Simulation summary

Formula; Space group; Case; Functional; Remark; Result; experimental value
monoclinic ordered HfS0.25Se1.5Te0.25; Cm, #8; atomically thin sheet, layer number N = 1; HSE06+D3; -; cleavage energy 0.2 J/m2; -
L12 FePd3; Pm-3m; -; SevenNet-l3i5 (machine-learned potential); -; volume 15 Å³/atom; -
tetragonal YAu2GaAl; P4/nmm, #129; -; LDA; -; density of states within about 0.4 eV of the Fermi level 0.454 states/eV per atom; -
orthorhombic Ti3AlO; Cmcm, #63; neutral Al vacancy (V_Al), calculated in a cell of 30 atoms; HSE; doubtful: the average over energy may be far from the value at the Fermi level itself, and can even change the other way; density of states within about 0.4 eV of the Fermi level 0.460 states/eV per atom; -
cubic CuSn2; Fm-3m, #225; Ga on the Sn site (Ga_Sn), 1 out of 16; GGA-PBEsol; -; "lattice constant a 6.359 Å; mean distance from the doped site to its 4 nearest neighbours 2.695 Å; change in volume per atom -1.725 %"; -
trigonal Sr2CaAg3; P-3m1, #164; (11-20) face, slab thickness = 8.0 Å; HSE; -; theoretical band gap 0.0 eV; -
Ta3Ir; Pm-3n; -; LDA; -; theoretical band gap 0.0 eV; band gap 0 eV (A15, a metal, no gap)
MgAu6Zn5; Immm; (001) surface, 13.1 Å film; HSE; -; work function 4.8 eV; -